Simulation summary

When a pair made of F substituting for O and Hf substituting for Al (F$_{\mathrm{O}}$–Hf$_{\mathrm{Al}}$) in θ-aluminum oxide (charge -1, spin 1/2, on the O site with 3 Al at a mean 1.83 Å and the Al site with 6 O at a mean 1.93 Å, about C1 symmetry, nucleus: Al with 6 O at 1.85 to 1.98 Å, 3.15 Å from the atom with the most spin) is calculated with HSE (remark: the isotropic part lacks core polarization), the ²⁷Al principal hyperfine constant A$_{ii}$ (smallest in magnitude) is 28.6 MHz, the intermediate-magnitude principal value of the ²⁷Al hyperfine tensor is 28.8 MHz and the largest-magnitude principal value of the ²⁷Al hyperfine tensor is 32.0 MHz.